SevenNet-l3i5 (machine-learned potential) run on Ruddlesden–Popper Sr3Ti2O7 (I4/mmm), neutral Sr vacancy (12-fold site), 24-atom cell, from the pure elements finished: formation energy = 8.53 eV
DFT (PBE) run on Al₅InP₅As (R3) finished: computed band gap = 1.86 eV
DFT (r2SCAN) run on Cd₄Hg₂S₃Se₃ (P1), neutral missing Se atom (v(Se)) (next to 3 Cd and 1 Hg), 24-site supercell, all Δμ = 0 relative to the elemental phases finished: formation energy = 2.06 eV
DFT (PBE) run on Li₂AgAl₃O₆ (C2/m), neutral Li-on-Al antisite defect (Li(Al)) (site 1 of 2), calculated in a cell of 36 atoms finished: maximum local spin moment = 0.281 Bohr magnetons